DFT results

Q: What does PBEsol give for bismuth substituting for rhenium in a sheet of ReOF2 (1 in every 8 substituted) (remark: doubtful)?
A: The electron affinity is 6.9 eV.

Q: What does r2SCAN give for the Rb4SSe(101) surface [P4/mmm, #123] (film thickness 9.0 Å)?
A: The electron affinity is 0.9 eV.